Relaxed structures from a DFT study of Sb substituting for Si at the coincidence interface of tetragonal MoSi2(110) with bcc Ta(110)

They can include metastable forms and reference structures, such as a clean host or a free molecule. Learned potentials proposed many of the starting structures, and made any amorphous part.

A periodic cell (Mo36SbSi71Ta56), relaxed in r2SCAN with the first 32 atoms held:
164
Lattice="-4.5389 7.8367 0 -9.0132 -7.8367 0 0 0 23.0665" pbc="T T T"
Ta -7.262 -4.161 19.727
Ta -6.916 -1.426 19.727
Ta -9.531 -0.243 19.727
Ta -9.186 2.493 19.727
Ta -10.165 -5.786 19.816
Ta -9.807 -2.971 19.803
Ta -4.37 -2.616 19.803
Ta -12.435 -1.868 19.816
Ta -1.448 -0.834 19.837
Ta -4.012 0.199 19.816
Ta -12.077 0.948 19.803
Ta -6.64 1.302 19.803
Ta -3.717 3.084 19.837
Ta -6.282 4.118 19.816
Si -9.293 -4.247 22.044
Si -4.885 -1.34 22.044
Si -11.562 -0.328 22.044
Si -7.155 2.578 22.044
Si -7.066 -5.446 22.104
Si -4.842 -4.059 22.104
Mo -7.089 -2.794 22.148
Si -9.336 -1.528 22.104
Si -7.111 -0.141 22.104
Si -2.608 -0.109 22.122
Mo -9.358 1.125 22.148
Si -2.557 2.359 22.122
Si -4.878 3.809 22.122
Si -4.826 6.277 22.122
Mo -9.31 -6.772 22.207
Mo -11.579 -2.854 22.207
Mo -4.868 1.185 22.207
Mo -7.137 5.104 22.207
Si -8.2 -6.078 1.314
Mo -10.455 -4.769 1.321
Mo -5.952 -4.752 1.292
Si -8.203 -3.463 1.289
Si -10.471 -2.159 1.314
Si -5.969 -2.122 1.291
Mo -12.726 -0.851 1.323
Mo -8.223 -0.834 1.29
Mo -3.717 -0.816 1.323
Si -10.474 0.454 1.292
Si -5.977 0.49 1.306
Si -1.447 0.474 1.325
Si -8.24 1.796 1.292
Si -3.713 1.776 1.322
Mo -5.987 3.102 1.323
Si -8.242 4.41 1.315
Si -3.718 4.394 1.325
Si -5.981 5.695 1.326
Mo -9.326 -6.712 3.579
Si -7.061 -5.397 3.57
Si -9.337 -4.1 3.559
Si -4.838 -4.107 3.57
Mo -11.597 -2.792 3.579
Mo -7.082 -2.792 3.569
Si -9.332 -1.478 3.569
Si -4.826 -1.483 3.568
Si -11.614 -0.186 3.573
Si -7.11 -0.189 3.568
Si -2.586 -0.191 3.569
Mo -9.355 1.126 3.573
Mo -4.85 1.122 3.567
Si -7.098 2.437 3.569
Si -2.563 2.443 3.558
Si -4.86 3.734 3.569
Mo -7.111 5.045 3.583
Si -4.835 6.358 3.574
Si -3.762 1.75 5.741
Si -8.2 -6.063 5.84
Mo -5.946 -4.751 5.844
Mo -10.439 -4.739 5.798
Si -8.189 -3.433 5.835
Si -10.473 -2.138 5.838
Si -5.97 -2.149 5.84
Mo -12.727 -0.834 5.836
Mo -8.218 -0.833 5.841
Mo -3.705 -0.832 5.833
Si -10.462 0.482 5.845
Si -5.971 0.471 5.843
Si -1.42 0.472 5.828
Si -8.243 1.772 5.843
Mo -5.976 3.086 5.833
Si -8.231 4.394 5.839
Si -3.702 4.41 5.829
Si -5.991 5.689 5.831
Mo -9.274 -6.747 8.101
Si -7.049 -5.424 8.131
Si -9.262 -4.083 8.129
Si -4.83 -4.082 8.127
Mo -11.579 -2.764 8.102
Mo -7.076 -2.792 8.13
Si -9.327 -1.489 8.131
Si -4.847 -1.464 8.105
Si -2.558 -0.287 8.088
Si -11.583 -0.19 8.113
Si -7.11 -0.168 8.129
Mo -9.349 1.129 8.131
Mo -4.904 1.118 8.092
Si -7.112 2.438 8.11
Sb -2.603 2.405 8.102
Si -4.93 3.797 8.092
Mo -7.129 5.054 8.09
Si -4.833 6.357 8.096
Mo -10.4 -4.789 10.346
Mo -5.936 -4.751 10.343
Mo -12.706 -0.889 10.288
Mo -8.21 -0.834 10.349
Mo -3.717 -0.772 10.275
Mo -5.991 3.145 10.285
Si -8.162 -3.477 10.422
Si -5.952 -2.096 10.391
Si -10.452 0.433 10.404
Si -1.41 0.397 10.4
Si -8.232 1.821 10.396
Si -3.688 4.337 10.39
Si -6.006 5.77 10.388
Si -8.133 -6.206 10.475
Si -10.413 -2.27 10.468
Si -6.022 0.618 10.455
Si -3.785 1.851 10.513
Si -8.279 4.54 10.454
Ta -9.027 -7.755 12.695
Ta -8.679 -4.934 12.719
Ta -11.314 -3.843 12.704
Ta -2.891 -1.762 12.684
Ta -10.958 -1.013 12.709
Ta -5.519 -0.657 12.696
Ta -2.588 1.109 12.694
Ta -5.188 2.158 12.728
Ta -7.802 3.265 12.698
Ta -4.861 5.038 12.671
Ta -5.811 -3.381 12.768
Ta -8.421 -2.198 12.783
Ta -8.067 0.536 12.774
Ta -10.674 1.716 12.778
Ta -7.268 -4.192 15.108
Ta -9.852 -3.062 15.114
Ta -4.347 -2.528 15.11
Ta -6.928 -1.396 15.103
Ta -1.454 -0.837 15.101
Ta -9.537 -0.275 15.106
Ta -4.026 0.269 15.08
Ta -12.117 0.857 15.116
Ta -6.62 1.389 15.12
Ta -1.155 1.971 15.084
Ta -9.2 2.525 15.104
Ta -3.728 3.08 15.112
Ta -6.299 4.191 15.074
Ta -3.426 5.891 15.077
Ta -8.712 -5.02 17.398
Ta -5.789 -3.355 17.403
Ta -8.399 -2.234 17.404
Ta -2.885 -1.686 17.433
Ta -10.982 -1.101 17.396
Ta -5.474 -0.571 17.396
Ta -0.017 0.015 17.436
Ta -8.057 0.564 17.403
Ta -2.587 1.123 17.412
Ta -10.668 1.684 17.404
Ta -5.156 2.233 17.438
Ta -7.745 3.35 17.396
Ta -2.289 3.933 17.436
Ta -4.857 5.043 17.409

A slab (Mo36SbSi71Ta56), relaxed in r2SCAN with the first 32 atoms held:
164
Lattice="-4.5389 7.8367 0 -9.0132 -7.8367 0 0 0 33.63" pbc="T T F"
Ta -7.262 -4.16 13.429
Ta -6.917 -1.425 13.429
Ta -9.532 -0.241 13.429
Ta -9.186 2.494 13.429
Ta -10.166 -5.785 13.518
Ta -9.808 -2.969 13.505
Ta -4.371 -2.615 13.505
Ta -12.436 -1.866 13.518
Ta -1.448 -0.833 13.539
Ta -4.013 0.201 13.518
Ta -12.078 0.949 13.505
Ta -6.64 1.304 13.505
Ta -3.718 3.086 13.539
Ta -6.283 4.119 13.518
Si -9.293 -4.246 15.746
Si -4.886 -1.339 15.746
Si -11.563 -0.327 15.746
Si -7.155 2.58 15.746
Si -7.067 -5.445 15.807
Si -4.843 -4.058 15.807
Mo -7.089 -2.792 15.85
Si -9.337 -1.526 15.807
Si -7.112 -0.139 15.807
Si -2.609 -0.108 15.824
Mo -9.359 1.126 15.85
Si -2.557 2.36 15.824
Si -4.878 3.811 15.824
Si -4.827 6.279 15.824
Mo -9.31 -6.771 15.909
Mo -11.58 -2.852 15.909
Mo -4.868 1.186 15.909
Mo -7.138 5.105 15.909
Sb -6.609 1.401 4.321
Ta -5.489 -0.528 6.433
Ta -8.156 0.506 6.444
Ta -7.731 3.338 6.436
Ta -8.7 -5.049 6.508
Ta -11.277 -3.925 6.507
Ta -5.782 -3.351 6.461
Ta -8.399 -2.283 6.502
Ta -2.901 -1.674 6.465
Ta -10.963 -1.125 6.508
Ta -13.539 -0.005 6.505
Ta -2.535 1.11 6.517
Ta -10.688 1.689 6.5
Ta -5.069 2.301 6.452
Ta -4.83 5.081 6.518
Ta -4.341 -2.515 8.723
Ta -6.925 -1.406 8.744
Ta -6.612 1.403 8.716
Ta -9.2 2.531 8.742
Ta -10.138 -5.879 8.799
Ta -7.24 -4.192 8.756
Ta -9.835 -3.086 8.787
Ta -12.41 -1.957 8.799
Ta -1.449 -0.842 8.773
Ta -9.515 -0.279 8.774
Ta -4.026 0.276 8.758
Ta -12.105 0.837 8.79
Ta -3.712 3.081 8.794
Ta -6.302 4.211 8.758
Ta -8.702 -5.018 11.102
Ta -5.763 -3.343 11.085
Ta -8.39 -2.235 11.093
Ta -2.886 -1.697 11.123
Ta -10.979 -1.096 11.104
Ta -5.475 -0.564 11.087
Ta -0.023 0.015 11.141
Ta -8.047 0.567 11.086
Ta -2.592 1.121 11.113
Ta -10.659 1.684 11.095
Ta -5.151 2.227 11.127
Ta -7.733 3.336 11.086
Ta -2.282 3.936 11.143
Ta -4.855 5.039 11.113
Si -8.206 -6.077 18.088
Mo -10.461 -4.768 18.092
Mo -5.955 -4.751 18.06
Si -8.209 -3.463 18.065
Si -10.475 -2.158 18.089
Si -5.97 -2.12 18.065
Mo -12.73 -0.85 18.092
Mo -8.224 -0.833 18.06
Mo -3.719 -0.816 18.091
Si -10.478 0.455 18.066
Si -5.974 0.493 18.09
Si -1.454 0.475 18.101
Si -8.24 1.797 18.065
Si -3.713 1.777 18.101
Mo -5.988 3.102 18.092
Si -8.243 4.41 18.089
Si -3.722 4.393 18.102
Si -5.983 5.695 18.101
Mo -9.336 -6.712 20.349
Si -7.071 -5.398 20.341
Si -9.352 -4.103 20.348
Si -4.838 -4.105 20.342
Mo -7.091 -2.791 20.336
Si -9.339 -1.478 20.345
Si -11.621 -0.186 20.348
Si -7.107 -0.186 20.344
Mo -9.359 1.124 20.337
Mo -4.845 1.127 20.349
Mo -7.115 5.044 20.349
Mo -11.604 -2.792 20.352
Si -4.828 -1.48 20.351
Si -2.593 -0.187 20.355
Si -7.097 2.437 20.352
Si -2.579 2.437 20.356
Si -4.861 3.73 20.356
Si -4.846 6.356 20.354
Si -8.219 -6.063 22.609
Mo -5.955 -4.752 22.592
Mo -10.469 -4.75 22.599
Si -8.208 -3.439 22.603
Si -10.484 -2.143 22.617
Si -5.966 -2.14 22.616
Mo -12.742 -0.833 22.606
Mo -8.219 -0.829 22.607
Mo -3.706 -0.841 22.601
Si -10.478 0.477 22.606
Si -5.961 0.479 22.611
Si -1.448 0.476 22.614
Si -8.235 1.775 22.617
Si -3.727 1.772 22.64
Mo -5.982 3.09 22.602
Si -8.232 4.395 22.615
Si -3.714 4.395 22.617
Si -5.993 5.691 22.617
Mo -9.337 -6.716 24.85
Mo -7.091 -2.805 24.835
Mo -9.374 1.128 24.84
Mo -4.81 1.145 24.814
Mo -7.115 5.041 24.849
Si -7.077 -5.402 24.868
Si -9.353 -4.1 24.884
Si -4.836 -4.104 24.878
Mo -11.6 -2.782 24.854
Si -9.318 -1.466 24.899
Si -4.839 -1.449 24.926
Si -11.626 -0.19 24.9
Si -7.088 -0.176 24.925
Si -2.605 -0.196 24.903
Si -7.077 2.408 24.923
Si -2.572 2.443 24.893
Si -4.874 3.724 24.902
Si -4.846 6.354 24.896
Mo -5.976 -4.765 27.006
Mo -10.468 -4.732 27.035
Si -8.237 -6.07 27.115
Si -8.18 -3.432 27.114
Si -5.975 -2.194 27.13
Si -10.448 -2.122 27.103
Mo -12.751 -0.854 27.053
Mo -3.721 -0.859 27.076
Mo -8.182 -0.81 27.054
Si -10.461 0.497 27.119
Si -1.436 0.502 27.109
Si -8.288 1.795 27.132
Si -3.742 1.767 27.091
Mo -6.009 3.077 27.071
Si -8.27 4.372 27.109
Si -3.695 4.383 27.102
Si -6.05 5.656 27.098

A slab (Mo36SbSi71Ta56), relaxed in r2SCAN with the first 32 atoms held:
164
Lattice="-4.5389 7.8367 0 -9.0132 -7.8367 0 0 0 33.63" pbc="T T F"
Ta -7.262 -4.16 13.429
Ta -6.917 -1.425 13.429
Ta -9.532 -0.241 13.429
Ta -9.186 2.494 13.429
Ta -10.166 -5.785 13.518
Ta -9.808 -2.969 13.505
Ta -4.371 -2.615 13.505
Ta -12.436 -1.866 13.518
Ta -1.448 -0.833 13.539
Ta -4.013 0.201 13.518
Ta -12.078 0.949 13.505
Ta -6.64 1.304 13.505
Ta -3.718 3.086 13.539
Ta -6.283 4.119 13.518
Si -9.293 -4.246 15.746
Si -4.886 -1.339 15.746
Si -11.563 -0.327 15.746
Si -7.155 2.58 15.746
Si -7.067 -5.445 15.807
Si -4.843 -4.058 15.807
Mo -7.089 -2.792 15.85
Si -9.337 -1.526 15.807
Si -7.112 -0.139 15.807
Si -2.609 -0.108 15.824
Mo -9.359 1.126 15.85
Si -2.557 2.36 15.824
Si -4.878 3.811 15.824
Si -4.827 6.279 15.824
Mo -9.31 -6.771 15.909
Mo -11.58 -2.852 15.909
Mo -4.868 1.186 15.909
Mo -7.138 5.105 15.909
Ta -8.697 -5.039 6.498
Ta -5.798 -3.349 6.491
Ta -8.382 -2.234 6.491
Ta -2.896 -1.663 6.495
Ta -10.967 -1.12 6.498
Ta -5.483 -0.545 6.498
Ta -8.067 0.569 6.491
Ta -2.583 1.127 6.505
Ta -10.652 1.684 6.491
Ta -5.166 2.255 6.495
Ta -7.752 3.373 6.498
Ta -2.27 3.916 6.495
Ta -4.853 5.045 6.505
Ta -4.539 7.835 6.495
Ta -10.147 -5.874 8.774
Ta -7.248 -4.191 8.76
Ta -9.834 -3.075 8.763
Ta -4.346 -2.509 8.763
Ta -12.416 -1.955 8.774
Ta -6.932 -1.393 8.76
Ta -1.449 -0.833 8.776
Ta -9.517 -0.272 8.76
Ta -4.033 0.29 8.774
Ta -12.103 0.844 8.763
Ta -6.615 1.409 8.763
Ta -9.202 2.526 8.76
Ta -3.718 3.086 8.776
Ta -6.303 4.208 8.774
Ta -8.708 -5.014 11.094
Ta -5.781 -3.348 11.096
Ta -8.399 -2.236 11.096
Ta -2.878 -1.686 11.132
Ta -10.978 -1.096 11.094
Ta -5.471 -0.569 11.094
Ta -0.019 0.021 11.132
Ta -8.05 0.57 11.096
Ta -2.583 1.127 11.113
Ta -10.668 1.683 11.096
Ta -5.147 2.232 11.132
Ta -7.741 3.349 11.094
Ta -2.288 3.94 11.132
Ta -4.853 5.045 11.113
Si -8.205 -6.076 18.088
Mo -10.46 -4.768 18.092
Mo -5.955 -4.751 18.06
Si -8.208 -3.463 18.065
Si -10.474 -2.158 18.089
Si -5.97 -2.121 18.065
Mo -12.73 -0.85 18.093
Mo -8.224 -0.833 18.06
Mo -3.719 -0.816 18.092
Si -10.477 0.455 18.066
Si -5.973 0.492 18.09
Si -1.453 0.476 18.101
Si -8.24 1.798 18.065
Si -3.714 1.777 18.101
Mo -5.988 3.102 18.092
Si -8.243 4.411 18.09
Si -3.722 4.394 18.102
Si -5.983 5.696 18.101
Mo -9.335 -6.711 20.349
Si -7.07 -5.397 20.342
Si -9.351 -4.103 20.348
Si -4.838 -4.105 20.344
Mo -7.089 -2.792 20.338
Si -9.338 -1.478 20.346
Si -11.62 -0.185 20.348
Si -7.106 -0.186 20.344
Mo -9.358 1.125 20.338
Mo -4.844 1.127 20.349
Mo -7.114 5.044 20.349
Mo -11.603 -2.792 20.352
Si -4.828 -1.481 20.352
Si -2.592 -0.187 20.354
Si -7.097 2.437 20.352
Si -2.578 2.437 20.355
Si -4.861 3.73 20.355
Si -4.846 6.357 20.353
Si -8.217 -6.062 22.61
Mo -10.468 -4.75 22.6
Mo -5.954 -4.752 22.598
Si -8.207 -3.438 22.608
Si -10.483 -2.143 22.614
Si -5.966 -2.142 22.618
Mo -12.739 -0.831 22.603
Mo -8.219 -0.83 22.608
Mo -3.706 -0.841 22.601
Si -10.474 0.478 22.608
Si -5.961 0.478 22.61
Si -1.445 0.477 22.613
Si -8.235 1.775 22.619
Si -3.726 1.771 22.638
Mo -5.982 3.089 22.601
Si -8.232 4.395 22.615
Si -3.714 4.395 22.613
Si -5.993 5.692 22.619
Mo -11.601 -2.784 24.849
Mo -7.092 -2.805 24.846
Mo -9.371 1.129 24.849
Mo -4.808 1.145 24.814
Mo -7.114 5.042 24.842
Mo -9.33 -6.712 24.852
Si -7.07 -5.398 24.881
Si -9.361 -4.105 24.892
Si -4.836 -4.104 24.888
Si -9.326 -1.472 24.891
Si -4.827 -1.449 24.924
Si -11.625 -0.191 24.894
Si -7.095 -0.181 24.924
Si -2.598 -0.196 24.899
Si -7.07 2.418 24.924
Si -2.568 2.444 24.884
Si -4.872 3.728 24.898
Si -4.84 6.357 24.892
Mo -5.968 -4.756 27.029
Si -8.235 -6.07 27.125
Mo -10.485 -4.745 27.055
Si -8.195 -3.436 27.118
Si -5.988 -2.165 27.112
Si -10.462 -2.137 27.106
Mo -3.693 -0.858 27.075
Mo -12.742 -0.847 27.051
Mo -8.206 -0.828 27.065
Si -10.47 0.495 27.128
Si -1.427 0.488 27.102
Si -3.781 1.742 27.083
Si -8.272 1.766 27.116
Mo -5.993 3.105 27.074
Si -8.241 4.39 27.12
Si -3.703 4.4 27.093
Si -6.028 5.668 27.095
Sb -5.893 0.523 28.493
